[r2SCAN+rVV10 with HSE06 band edges] Pd2B(010) deposited on ZnSb2O6(100) (remark: this method failed a lab check: a barrier's change between two metals on one substrate): Schottky barrier height for electrons = -0.215 eV, Schottky barrier height for holes = 3.03 eV
[r2SCAN+rVV10 with HSE06 band edges] ZnF2(100) on ZnSe(110): VBO (ZnF2 relative to ZnSe) = -3.76 eV, CBO (ZnF2 relative to ZnSe) = 0.0543 eV
[HSE06 + spin-orbit coupling] ZnO/Mg0.375Cd0.25Zn0.375O on Cd0.25Zn0.75O(0001): CBO (Mg0.375Cd0.25Zn0.375O relative to ZnO) = -0.0261 eV, theoretical energy gap of ZnO = 2.47 eV, theoretical energy gap of Mg0.375Cd0.25Zn0.375O = 2.70 eV
[r2SCAN+rVV10 with HSE06 band edges] YFeO3(001) on cubic GaN(110): VBO (YFeO3 relative to GaN) = -0.976 eV, CBO (YFeO3 relative to GaN) = -0.350 eV